First-principles data

InP, under uniaxial strain of +2.4% in the [110] direction, other dimensions fixed / Vashishta (force field) / E<sub>strained</sub> − E<sub>unstrained</sub> 5.115 meV/atom / uniaxial stress (tension positive) 2.640 GPa
CrP (I4<sub>1</sub>md, No. 109) / LDA (VWN) / density of electronic states g(E) within roughly 0.2 eV on either side of the Fermi level 0.970 states/eV per atom / mean Fermi speed 2.284 10⁵ m/s
AgCuPd<sub>2</sub>Sn<sub>8</sub> (I4/mmm, No. 139) / OFR2 (remark: doubtful: it includes the strain energy of another functional's geometry) / mixing enthalpy with respect to P4/mmm PdAgSn<sub>4</sub> and P4/mmm PdCuSn<sub>4</sub> 0.381 meV/atom
SnSi7 (P3m1), +3.6% biaxial strain in the (0001) plane / PET-MAD-S 1.6 (machine-learned potential) / cell volume per atom 23.1 Å³ per atom
InRhZn<sub>2</sub> (I-4m2, No. 119) / DFT (LDA) / density of electronic states g(E) within roughly 0.2 eV on either side of the Fermi level 0.302 states/eV per atom / mean Fermi speed 6.870 10⁵ m/s
NbPt<sub>4</sub> (I4/m, No. 87) / DFT (PBEsol) / cell volume per atom 15.3 Å³ per atom
TaTi3C2N2 (P-6m2) / hybrid DFT (HSE06) (remark: doubtful: it includes the strain energy of another functional's geometry) / heat of formation -1.20 eV/atom
ScNi4In (Cmmm) / hybrid DFT (HSE06) (remark: without LO-TO splitting) / top zone-centre optical mode 345 cm^-1
AgGa<sub>2</sub>V (P4/mmm, No. 123) / AM05 / heat of formation -0.12 eV/atom
Cu<sub>2</sub>MgZn<sub>4</sub> (I4/mmm, No. 139) / DFT (LDA) / density of electronic states g(E) within roughly 0.2 eV on either side of the Fermi level 0.306 states/eV per atom
N<sub>2</sub>SrZr (R-3m, No. 166), under biaxial strain of +1.2% in the (0001) plane / hybrid DFT (HSE06) / strain perpendicular to the (0001) plane -0.475 %
C<sub>4</sub>SiTaTi<sub>2</sub> (P3m1, No. 156), under uniaxial strain of -2.4% in the [0001] direction, other dimensions fixed / DFT (PBEsol) (remark: without LO-TO splitting) / top zone-centre optical mode 773 cm^-1